Task: estimate the r²SCAN result for substitutional Nb on the Hf site adjacent to substitutional Si on the Hf site in baddeleyite-type HfO2 (most stable configuration of each charge state) (remark: not checked against measurements).
Answer: V_rel (q = -1, EF = VBM) -3.4 Å³ and relaxation volume of the defect with charge -1, electron chemical potential at the CBM -4.2 Å³

Q: What does r²SCAN+rVV10//rev-vdW-DF2 give for the formation of SiH2I* and I* from SiH2I2* on the Ni/Si-terminated NiSi(111) slab with PF3 preadsorbed at a surface density of 2.6 nm⁻² (surface cell area 1.16 nm²) (remark: the same calculation in rev-vdW-DF2 missed its lab check on clean surfaces' barriers; the layer rearranges into a higher form than its reference, and a lower one may exist; any barrier to entering the layer is left out)?
A: The apparent activation barrier, referenced to the gas-phase reactant is 0.14 eV.

Task: estimate the HSE06 on r²SCAN geometries result for an H atom (neighbours Ga at 1.63 Å (which has 4 O), Zn at 1.65 Å (3 O); nearest O at 2.55 and 2.60 Å) at an O vacancy holding one H (charge -1; as H on metal; the missing O was bonded to 2 Ga and 1 Zn; nearest metals Zn at 1.8 Å, Ga at 1.8 Å, Ga at 2.4 Å, Ga at 3.0 Å and Ga at 3.2 Å) in amorphous Ga-Zn oxide (Ga:Zn = 2:1) (remark: such values missed their lab check, which had only other elements; a learned potential made the glass; it may ionize in a larger cell; metals trap two of the electrons).
Answer: ²H quadrupolar coupling constant (C_Q) 0.096 MHz and quadrupolar asymmetry parameter ηQ 0.26

Task: estimate the HSE06 (partly with r²SCAN force constants) + T-matrix and Boltzmann transport result for interstitial F in 4H-SiC (4H host, orientation-averaged, 1×10²⁰ defects per cm³ in charge state +1, scattering by free electrons and holes omitted) (remark: the same calculation in r2SCAN missed its lab check on dopants that give free carriers; the defect's scattering is probably a little low; rough, as an atom is too loosely held to be harmonic).
Answer: κ_lat at 300 K with defect-induced IFC changes alone (defect mass set to zero) 267 W m⁻¹ K⁻¹

Q: What does LAK on r²SCAN geometries give for a Zn atom (bonded to 4 O; 3.76 Å from the defect) at an O vacancy holding one H (charge +1; as H on metal; the missing O was bonded to 4 Zn; nearest metals Zn at 1.9 Å, Zn at 1.9 Å, Zn at 2.1 Å, Zn at 2.6 Å and Zn at 3.2 Å) in amorphous In-Zn oxide (In:Zn = 1:5) (remark: such values missed their lab check; a learned potential made the glass)?
A: The C_Q(⁶⁷Zn) is 10.2 MHz.

Q: What does r²SCAN give for NiAl (Pm-3m) (stretched along [221], otherwise unconstrained)?
A: The volume change at 1% tensile strain is 0.5 %, the volume change at 2.5% tensile strain is 1.3 %, the volume change at 5% tensile strain is 2.7 % and the volume change at 7.5% tensile strain is 4.2 %.

Task: estimate the binary-encounter-Bethe (BEB) theory on G0W0 levels//ωB97X-D3(BJ) result for gaseous Al(nBu)Cl2 (name: butyldichloroaluminium) (remark: not checked against measurements).
Answer: electron energy at which the ionization cross section peaks 70 eV

Task: estimate the r²SCAN result for substitutional Zn on the Ga site adjacent to a native Ga interstitial in monoclinic Ga2O3 (Ga site (4 × O, 1.84–1.87 Å), q = +2) (remark: such values missed their lab check, which had only other elements).
Answer: initial-state chemical shift of the gallium 2p binding energy for one atom 1.3 Å from the centre of the defect, referenced to the perfect lattice 1.27 eV, initial-state chemical shift of the gallium 2p binding energy for one atom 3.0 Å from the centre of the defect, referenced to the perfect lattice 0.55 eV, initial-state chemical shift of the gallium 2p binding energy for one atom 3.6 Å from the centre of the defect, referenced to the perfect lattice 1.10 eV, mean Ga 2p BE shift vs. defect-free bulk in the initial-state approximation (2 atoms 3.7 Å from the defect centre, lower-valued of 2 groups at this distance) 0.70 eV and initial-state chemical shift of the gallium 2p binding energy, referenced to the perfect lattice, for the atom with the higher value of 2 distinct kinds lying 3.7 Å from the centre of the defect 1.13 eV

Task: estimate the r²SCAN+rVV10 result for the reaction SiCl3* + H* → SiCl2* + HCl(g) (elimination from an adsorbed fragment; the group's Cl leaves with the other site's H, and its Si atom bonds to that site) at two neighbouring rebonded atoms at a step's foot (Si-SiCl3 and Si-H) on stepped silicon (001)-(2×1) surface, rebonded SB edge structure, all other surface sites capped by H (4.73 nm² surface cell) (remark: not checked against measurements).
Answer: ΔE to the non-interacting products (reaction energy) 2.07 eV

Task: estimate the binary-encounter-Bethe (BEB) theory on Hartree-Fock orbitals with an ωB97M-V threshold result for gaseous InMeEt (name: ethyl(methyl)indium) (remark: this method missed its lab check).
Answer: peak value of the total electron ionisation cross-section Q_ion 13.3 Å²

Q: What does DD-PBE0 on r²SCAN geometries give for rhodium interstitial in amorphous Na2Si2O5 (charge state q = 0, arithmetic mean over cells) (remark: not checked against measurements; a learned potential made the glass)?
A: The barrier to diffuse 10 Å from its lowest-energy site is 1.54 eV.

Q: What does r²SCAN with half a core hole give for an O atom (neighbours Zn at 1.95 Å (which has 4 O), Zn at 2.05 Å (5 O), In at 2.14 Å (4 O), In at 2.27 Å (6 O); 1.93 Å from the defect) at an O vacancy (charge +2; the missing O was bonded to 1 In and 3 Zn; nearest metals Zn at 2.3 Å, In at 2.3 Å, Zn at 2.6 Å, Zn at 2.7 Å and Zn at 2.7 Å) in amorphous In-Zn-O with In:Zn = 1:3 (spectral broadening 1 eV, measured ZnO peak used as the energy calibration standard) (remark: such values missed their lab check; a learned potential made the glass)?
A: The O K-edge onset energy (σ = 0.25 Mb) is 531.36 eV, the center of mass of the O K-edge XAS spectrum between 528 and 548 eV is 538.51 eV, the O K-edge XANES peak energy (peak 1 of 3) is 534.6 eV, the O K-edge XAS peak position (peak 2 of 3) is 541.1 eV and the O K-edge absorption peak energy (3rd of 3 peaks) is 544.5 eV.